When neutral Ti on the Al site (Ti$_{\mathrm{Al}}$) (site 2 of 2) in Al$_{2}$Co$_{2}$Ir$_{2}$MnTi [P-4m2] (supercell size: 32 atoms) is calculated with r²SCAN, the average outward movement of the atoms coordinating the defect site is -0.008 Å and the maximum change in position of a host atom is 0.039 Å. When Au substituting for Mg (Au$_{\mathrm{Mg}}$) in Ba$_{2}$MgBi$_{2}$ intermetallic [C2/c] (site fraction 1/6) is calculated with r²SCAN, the substitutional energy is 0.92 eV. We ran r2SCAN+D3(BJ) on the neutral Y self-interstitial (Y$_{\mathrm{i}}$) in Y$_{4}$CNSe$_{2}$ [P2/m] (supercell size: 32 atoms, reference: pure elements) (remark: doubtful: it includes the strain energy of another functional's geometry) and found that its defect formation energy is 5.88 eV. We ran rVV10 on a sheet of In3SeF7 [P3m1] (1 layer) and found that its energy of cleavage is 0.12 J/m^2. We ran MS2 on the neutral Br vacancy (V$_{\mathrm{Br}}$) in a sheet of ordered BiOCl$_{0.5}$Br$_{0.5}$ (biaxial strain ε$_{∥}$ = -2%, cell size 24 atoms) (remark: doubtful) and found that its vacuum work function is 4.52 eV. When the neutral Pt vacancy (Vac$_{\mathrm{Pt}}$) (site 1 of 3) in Pt$_{3}$V$_{2}$Se$_{5}$Te$_{5}$ [P1] (supercell size: 30 atoms) is calculated with r2SCAN+D3(BJ), the density of states within about 0.4 eV of the Fermi energy is 0.343 states/eV per atom, the spin polarization near the Fermi level is 30.94 %, the net spin magnetisation per cell is 3.236 Bohr magnetons and the maximum site-projected spin moment is 1.354 Bohr magnetons. We ran PBEsol on the (10-10) facet of CoAg$_{2}$Cu$_{3}$ intermetallic [P-3m1] (9.2 Å slab) and found that its E$_{surf}$ is 1.33 J/m^2. When the (001) facet of magnesium zirconium antimonide MgZrSb [I4/mmm] (14.7 Å slab) is calculated with HSE12s+SOC, the calculated band gap is 0.00 eV. When Co substituting for Si (Co$_{\mathrm{Si}}$) (site 4 of 7) in ordered Sn$_{0.1}$Ge$_{0.2}$Si$_{0.7}$ [Imm2] (site fraction 1/35) is calculated with HSE06 (remark: doubtful: it includes the strain energy of another functional's geometry), the substitutional energy is 2.18 eV. We ran BLYP on P substituting for S (P$_{\mathrm{S}}$) (5-fold site) in manganese tin sulfide Mn$_{2}$SnS$_{4}$ [Cmmm] (site fraction 1/16) (remark: doubtful) and found that its net spin magnetisation per cell is 0.019 Bohr magnetons and its maximum site-projected spin moment is 4.279 Bohr magnetons. We ran PBEsol on the (110) facet of Ir$_{5}$Rh intermetallic [Amm2] (6.9 Å slab) and found that its mean nearest-neighbor separation is 2.584 Å, its film thickness measured between the outermost atomic centers is 5.474 Å and its shortest interatomic contact is 2.569 Å. We ran LDA on F substituting for N (F$_{\mathrm{N}}$) in Zr$_{4}$BN$_{2}$ [Cmcm] (site fraction 1/12) and found that its density of states within about 0.4 eV of the Fermi energy is 0.441 states/eV per atom. We ran optB88-vdW on neutral Ca on the Rh site (Ca$_{\mathrm{Rh}}$) in calcium rhodium boride CaRh$_{2}$B$_{2}$ [Fddd] (supercell size: 30 atoms) and found that its density of states within about 0.4 eV of the Fermi energy is 0.327 states/eV per atom. We ran PBEsol on Er substituting for Gd (Er$_{\mathrm{Gd}}$) in zircon VGdO$_{4}$ (site fraction 1/6) and found that its net spin magnetisation per cell is 38 Bohr magnetons and its maximum site-projected spin moment is 6.810 Bohr magnetons. When CsIF$_{6}$(11-20) surface [R-3] (4.1 Å slab) is calculated with r2SCAN+SOC (remark: doubtful: it includes the strain energy of another functional's geometry), the E$_{surf}$ is 0.11 J/m^2. We ran HSE06 on W substituting for Mo (W$_{\mathrm{Mo}}$) in magnesium molybdenum silicide MgMo$_{2}$Si$_{2}$ [P4/mbm] (site fraction 1/12) and found that its density of states within about 0.4 eV of the Fermi energy is 0.082 states/eV per atom. When S substituting for I (S$_{\mathrm{I}}$) (site 2 of 2) in beta-BiI (site fraction 1/12) is calculated with rev-vdW-DF2 (remark: doubtful), the substitutional energy is 0.87 eV. We ran r²SCAN on Nb substituting for Sn (Nb$_{\mathrm{Sn}}$) in CoSn$_{2}$ intermetallic [I4/mcm] (6.25% Nb doping) and found that its density of states within about 0.4 eV of the Fermi energy is 0.528 states/eV per atom. When Sb substituting for Ge (Sb$_{\mathrm{Ge}}$) in HgCuAgGeTe$_{4}$ [I-4] (site fraction 1/4) is calculated with r²SCAN, the lattice constant a is 6.369 Å, the c lattice constant is 12.22 Å, the doped-site bond distance d$_{avg}$, averaged over the 4 nearest neighbours is 2.861 Å and the lattice volume change on a per-atom basis is 1.923 %. We ran r²SCAN on the (010) surface of Hf4CN [Cmmm] (11.3 Å film) and found that its vacuum work function is 3.50 eV. When Mn3FeB4 [Pm] is calculated with HSE06, the density of states within about 0.4 eV of the Fermi energy is 0.249 states/eV per atom, the spin polarization near the Fermi level is -15.43 % and the maximum site-projected spin moment is 3.268 Bohr magnetons. When the (11-20) facet of actinium gallium fluoride AcGaF$_{6}$ [R-3m] (3.6 Å slab) is calculated with HSE06, the E$_{surf}$ is 0.38 J/m^2. When ordered GaTe$_{0.5}$Se$_{0.5}$ [C2/m] is calculated with PBEsol+D3(BJ), the m$_{e}$* is 0.13 m0. When the (110) facet of Rh$_{4}$Cu intermetallic [I4/m] (4.2 Å slab) is calculated with HISS, the density of states within about 0.2 eV of the Fermi energy is 0.868 states/eV per atom.